r²SCAN+rVV10 run on C2H4 on β-Si3N4(0001) with 6.0 F and 6.0 NH per nm², coverage 0.67 per nm², intact finished: net atoms-in-molecules (Bader) charge on the adsorbate = 0.03 e, vacuum energy level shift on adsorption = -0.05 eV
r²SCAN-D4//ωB97X-D3(BJ) run on gaseous Si(OMe)3(OEt), name: ethoxytrimethoxysilane (remark: not checked against measurements) finished: vertical ionisation energy (VIE) = 9.27 eV, adiabatic ionisation energy = 8.99 eV
r²SCAN+rVV10 run on N2O on amorphous InGaZnO4 with 6.9 OH/nm², coverage 0.86 per nm², intact (remark: one small patch, and a learned potential made the glass; the surface is metastable, as it has a lower form) finished: shortest nonbonded O···Ga distance between adsorbate O and surface Ga = 2.75 Å, maximum adsorption-induced N–N bond length change = -0.004 Å, largest change in N-O bond length on adsorption = 0.003 Å
optB88-vdW//r²SCAN+rVV10 run on bare W(110), Mo(CO)6 adsorbed on a full inhibitor layer of iodoethane (bound by EtI → C2H4* + I* + ½ H2; 2.7 per nm²), 1.48 nm² cell (remark: not checked against measurements) finished: molecular ΔE_ads (negative for binding) = -0.54 eV
r2SCAN run on monoclinic hafnia in No. 14, Cu interstitial defect, charge -1 (remark: such values missed their lab check) finished: initial-state O 1s core-level binding-energy shift relative to the perfect crystal (single atom 2.0 Å from the defect center, lower value of the 2 inequivalent sites at that distance) = 0.04 eV, initial-state O 1s core-level binding energy shift relative to the pristine crystal for an atom 2.0 Å from the defect center (higher value of 2 inequivalent site types at that distance) = 0.43 eV, initial-state O 1s core-level binding-energy shift relative to the perfect crystal (single atom 2.4 Å from the defect center, lower value of the 2 inequivalent sites at that distance) = -0.33 eV, initial-state O 1s core-level binding energy shift relative to the pristine crystal for an atom 2.4 Å from the defect center (higher value of 2 inequivalent site types at that distance) = -0.04 eV, initial-state O 1s core-level binding-energy shift relative to the perfect crystal (single atom 2.8 Å from the defect center, lower value of the 2 inequivalent sites at that distance) = -0.22 eV, initial-state O 1s core-level binding energy shift relative to the pristine crystal for an atom 2.8 Å from the defect center (higher value of 2 inequivalent site types at that distance) = -0.14 eV
RPBE//rev-vdW-DF2 run on CCO(a) → CO(a) + C(a) on the molybdenum (110) surface (remark: not checked against measurements) finished: reaction energy at infinite separation of the adsorbed species = -0.23 eV
r²SCAN ΔSCF on r²SCAN+rVV10 geometries run on p(2×2)-O/Ir(111) (0.25 ML, fcc hollow), Si atom (bonded to 2 H, and to O and Ir of the surface) of intact adsorbed SiH2, coverage 0.98 per nm² (remark: not checked against measurements; at best metastable, as a reacted form is lower; a bond of the surface opens) finished: Si 2p3/2 BE shift from Si with 2 bonded H neighbors in SiH2 vapor (WF of the adsorbate-free surface added) = -3.13 eV, Si 2p3/2 BE shift due to initial-state effects, relative to Si with bonds to 2 H in SiH2 vapor, with the adsorbate-free surface's WF added = 0.48 eV, relaxation contribution to the Si 2p3/2 chemical shift relative to Si bonded to 2 H in the free SiH2 molecule, after addition of the adsorbate-free substrate's work function = -3.61 eV
r2SCAN run on HfN (hafnium mononitride) in No. 225, 1/2[110](001) slip (remark: not checked against measurements) finished: unstable stacking fault energy γ_usf with in-plane relaxation also allowed = 2549 mJ/m², normalised shear displacement at the peak of the γ-line, relaxed laterally and along the normal = 0.5
LAK on r²SCAN geometries run on amorphous Ga-Zn oxide (Ga:Zn = 1:2), Zn atom (neighbours O at 1.97, 2.00, 2.01 and 2.05 Å; H at 1.78 Å; nearest metal Zn at 2.62 Å; 1.78 Å from the defect) at interstitial H (charge 0; as H on metal; nearest metals Zn at 1.8 Å, Zn at 1.8 Å, Zn at 2.0 Å, Zn at 2.6 Å and Ga at 2.8 Å) (remark: a learned potential made the glass; the structure isn't a minimum in HSE06; the isotropic part lacks core polarization; this form is never the stable one in HSE06) finished: zinc-67 isotropic hyperfine constant = -43.3 MHz, ⁶⁷Zn hyperfine tensor eigenvalue closest to zero = -33.7 MHz, ⁶⁷Zn hyperfine principal value (intermediate in magnitude) = -36.3 MHz, ⁶⁷Zn hyperfine principal value (largest in magnitude) = -59.8 MHz
ωB97M-V//ωB97X-D3(BJ) run on reaction Pt(CO)3(PH3)(g) → Pt(CO)3(g) + PH3(g) (remark: not checked against measurements) finished: bond cleavage energy at 0 K = 0.65 eV
r²SCAN on r²SCAN+rVV10 geometries run on bare NiAl (110) substrate, surface Al atom (bonded to 6 Ni and 4 Al, and to Cl of the adsorbate; 0.1 Å above the adsorbate-free surface's top heavy atom; one of 2 alike) beside intact adsorbed BCl3, coverage 1.08 per nm² finished: Bader atomic charge q(Al) in the electronic ground state = 1.74 e, Bader charge on Al in the core-hole state, including the charge of the hole = 0.32 e
r²SCAN+rVV10 run on NO on hydroxylated wurtzite ZnO (10-10) with 3.0 on-top OH, 3.0 bridging OH and 3.0 co-adsorbed H2O molecules per nm², coverage 0.75 per nm², intact finished: shortest nonbonded N···Zn distance between adsorbate N and surface Zn = 3.06 Å, largest change in N-O bond length on adsorption = 0.001 Å
RPBE//r²SCAN+rVV10 run on initially bare InP(110), after adsorbing 0.7 HCl per nm², 1.47 nm² cell (remark: r2SCAN+rVV10 missed its lab check on level shifts) finished: change in the vacuum level from the unmodified surface, with potentials aligned deep in the slab = 0.30 eV
r²SCAN-D4//PBE0-D3(BJ) run on gas-phase reaction Rh(Me-amd)(cod) → Rh(Me-amd) + cod, Me-amd: N,N'-dimethylacetamidinato, cod: 1,5-cyclooctadiene (remark: not checked against measurements; a ground state's spin is unsure; the program warned about an electronic state) finished: reaction enthalpy for bond cleavage at 298 K = 402.8 kJ mol⁻¹
a collision-limit estimate on r²SCAN-D4//PBE0-D3(BJ) with Lindemann falloff run on gas-phase reaction MoOF4 → MoOF3 + F (remark: not checked against measurements) finished: log k upper limit (base 10, k in s⁻¹) at 300 °C and 100 Pa N2 = -23.5
CCSD(T)//ωB97X-D3(BJ) run on gaseous MoHF5, name: pentafluorohydridomolybdenum (remark: not checked against measurements; a large triples correction) finished: vertical detachment energy of the anion = 4.35 eV
RPBE//r²SCAN+rVV10 run on adsorbate-free rutile-type TiO2(110), etch step CH3F(g) → CH3 (on 1 O) + F (on 1 Ti) (CH3F breaking its C-F bond), 1.15 nm² cell (remark: not checked against measurements; sensitive to the slab's thickness) finished: intrinsic barrier from the adsorbed state = 2.00 eV, energy of the TS referenced to the separated reactants = 1.97 eV, reverse activation energy = 2.93 eV
PBEsol + Boltzmann transport with electron-phonon scattering run on delta-yttrium dihydride (remark: the same calculation in r2SCAN missed its lab check) finished: electron-phonon resistivity ρe-ph at T = 295 K = 12.7 micro-ohm cm, phonon-limited electron mean free path at 295 K, calculated as ρλ divided by the phonon-limited resistivity = 11.7 nm
PBEsol + Boltzmann transport with a constant mean free path run on YPd2In in Fm-3m, r2SCAN structure (remark: the same calculation in r2SCAN missed its lab check; the lattice has imaginary phonons at 295 K in one or more functionals; the mean Hall coefficient's sign depends on the scattering that is assumed) finished: ordinary Hall coefficient for ωcτ ≪ 1 at 295 K (RH < 0 for electrons) = 0.948 ×10⁻¹⁰ m³/C
rev-vdW-DF2 run on CHOH* on γ-TiAl(110) with Al termination (remark: some starts fell apart, so it may be short-lived) finished: oxygen–hydrogen bond length in the adsorbate = 0.98 Å
RPBE + transition-state theory with r²SCAN vibrations run on YSi (yttrium monosilicide) in No. 63, Y_Si–V_Si defect complex (remark: the same calculation in r2SCAN missed its lab check on diffusion in compounds) finished: base-10 logarithm of the c-axis defect diffusivity in cm²/s at 300 °C = -20.8
r²SCAN with half a core hole run on a-In–Ga–Zn–O with cation ratio In:Ga:Zn = 1:3:6, O atom (neighbours Ga at 1.89 Å (which has 5 O), Zn at 1.98 Å (4 O), In at 2.11 Å (6 O), Zn at 2.48 Å (6 O)), defect-free, quenched sample 4, 1 eV broadening, energy scale calibrated to ZnO's measured peak (remark: not checked against measurements; a learned potential made the glass) finished: O K-edge XANES peak height (absolute cross section, peak 1 of 3) = 1.10 Mb, σ_peak (O K-edge, 2nd of 3 peaks) = 1.16 Mb, O K-edge absorption cross section at the 3rd of 3 peaks = 0.74 Mb
r2SCAN run on amorphous In-Ga-Zn oxide (In:Ga:Zn = 3:1:1), O atom (bonded to 2 In and 1 Ga; 3.82 Å from the defect) at interstitial H (charge +1; as a hydroxyl; nearest metals Ga at 2.5 Å, Zn at 2.6 Å, In at 2.7 Å, In at 2.9 Å and In at 3.1 Å) (remark: such values missed their lab check; a learned potential made the glass; the sign means little, as η is near 1) finished: nuclear quadrupole coupling constant C_Q of ¹⁷O = 3.55 MHz, electric field gradient asymmetry parameter = 0.92
ωB97M-V//r²SCAN+rVV10 run on InF3 bulk phase in R-3c, etch reaction InF3(s) + 2 CO(g) → InF3(CO)2(g) (remark: only r2SCAN+rVV10 has a lab check's verdict) finished: ΔE_rxn per atom removed (overall reaction) = 2.62 eV
LDA run on 1L-SnS (SnS-type), at -2% strain along the armchair axis with the other axis held, relaxed from a polar start (remark: not checked against measurements; it has no polar well) finished: absolute VBM position (referenced to the vacuum above) = -4.585 eV, conduction band minimum relative to the top vacuum level = -3.522 eV
r²SCAN+rVV10 run on a shorted capacitor of polar (Pca21) Hf0.5Zr0.5O2 (111) between Ru(0001) electrodes, 6 cation planes thick, ordered alloy, hcp Ru strained to fit the film, abrupt single-domain model, polarization counted from cubic fluorite, with W in place of all the outermost cations and 1 O added for each outermost cation at its top interface, polarized away from the top interface, planes counted from the interface that the polarization points away from (remark: not checked against measurements; the film became distorted at an interface) finished: average cation Bader charge in cation layer 1 = 2.64 e, average cation Bader charge in cation layer 2 = 2.67 e, average cation Bader charge in cation layer 3 = 2.67 e, average cation Bader charge in cation layer 4 = 2.67 e, average cation Bader charge in cation layer 5 = 2.67 e, average cation Bader charge in cation layer 6 = 2.52 e
optB88-vdW//rev-vdW-DF2 run on CNH* → CN* + H* on Si/Ti-terminated Ti5Si3(0001) (remark: not checked against measurements; the program warned about an electronic state) finished: reaction energy at infinite separation of the adsorbed species = -1.24 eV
LAK on r²SCAN geometries run on a-In–Ga–Zn–O with cation ratio In:Ga:Zn = 2:1:2, O atom (of a hydroxyl; neighbours In at 2.12 Å (which has 6 O), Zn at 2.15 Å (5 O), In at 2.34 Å (6 O); H at 1.005 Å; 1.0 Å from the defect) at interstitial H (charge +1; as a hydroxyl; nearest metals In at 2.5 Å, In at 2.7 Å, In at 2.8 Å, Zn at 2.8 Å and In at 2.9 Å) (remark: such values missed their lab check; a learned potential made the glass; includes a lasting rearrangement of the glass) finished: nuclear quadrupole coupling constant C_Q of ¹⁷O = -4.12 MHz, electric field gradient asymmetry parameter = 0.81
r²SCAN+rVV10 run on a shorted capacitor of tetragonal (P4mm) BaTiO3 (001) between Rh(001) electrodes, 16 cation planes thick, ending in TiO2 below and BaO above, fcc Rh strained to fit the film, abrupt single-domain model, polarized toward the top interface, reached by spontaneous reversal from the opposite polarity, planes counted from the interface that the polarization points away from (remark: not checked against measurements) finished: out-of-plane component of the cation–anion relative polar displacement for cation layer 13 = 0.15 Å, out-of-plane component of the cation–anion relative polar displacement for cation layer 14 = 0.15 Å, out-of-plane component of the cation–anion relative polar displacement for cation layer 15 = 0.14 Å, out-of-plane component of the cation–anion relative polar displacement for cation layer 16 = 0.16 Å
optB88-vdW on rev-vdW-DF2 geometries run on uncoated Cu2O(111) substrate, ordered monolayer of the phosphonic acid C2H7O3P (R-PO(OH)2 → RPO3H* + H*, R = ethyl, H* on a surface anion), 3.23 molecules per nm², 1 per cell (remark: not checked against measurements; a non-stoichiometric surface may be more stable; includes a rearrangement of the surface) finished: reaction energy per molecule relative to the uncoated surface and gas-phase molecules (negative = favorable) = -2.49 eV
LAK on r²SCAN geometries run on amorphous In-Zn oxide (In:Zn = 1:2), O atom (bonded to 2 In and 3 Zn; 3.35 Å from the defect) at an O vacancy (charge +2; the missing O was bonded to 3 In and 2 Zn; nearest metals Zn at 2.2 Å, In at 2.4 Å, In at 2.4 Å, Zn at 2.4 Å and In at 2.6 Å) (remark: such values missed their lab check; a learned potential made the glass) finished: nuclear quadrupole coupling constant C_Q of ¹⁷O = 1.97 MHz
HSE06 on r²SCAN geometries run on amorphous ternary oxide containing indium and gallium in a mole ratio of 2 to 1, O atom (neighbours Ga at 1.86 Å (which has 4 O), In at 2.04 Å (5 O), In at 2.13 Å (6 O); 3.12 Å from the defect) at an O vacancy holding one H (charge -1; as H on metal; the missing O was bonded to 2 In and 1 Ga; nearest metals In at 1.8 Å, In at 2.2 Å, Ga at 2.9 Å, Ga at 3.2 Å and Ga at 3.2 Å) (remark: such values missed their lab check; a learned potential made the glass; it may ionize in a larger cell; metals trap two of the electrons, and in HSE06 such forms are almost never as stable as charge +1) finished: nuclear quadrupole coupling constant C_Q of ¹⁷O = 5.65 MHz, electric field gradient asymmetry parameter = 0.71